crystal; space group; theory; frequency of the highest phonon mode [1/cm]; mean phonon frequency [1/cm]; TD derived from the average phonon frequency [K]; largest frequency gap in the phonon band structure [1/cm]; vibrational zero-point energy [meV atom⁻¹]; constant-volume specific heat capacity at 298 K [J/(g K)]
ScZr₆N₈; Fm3̄m, #225; DFT (r2SCAN); 605; 356; 683; 51; 66.2; 0.409